First-principles data

We ran HSE06 on the (001) surface of Na3Ca2TaO6 (Fddd) (14.6 Å film) and found that its computed minimum direct band gap is 3.797 eV.
When a 2D sheet of monoclinic Zr3S3Se2Te (Cm) (2 monolayers) is calculated with HSEsol, the computed minimum direct band gap is 0.681 eV.
When the (001) surface of InAlSe2 (C2/c) (12.3 Å film) is calculated with HSE06, the computed minimum direct band gap is 1.839 eV.
When the (001) surface of aragonite CaCO3 (Pnma) (15.9 Å film) is calculated with MS-PBEl, the computed minimum direct band gap is 4.387 eV.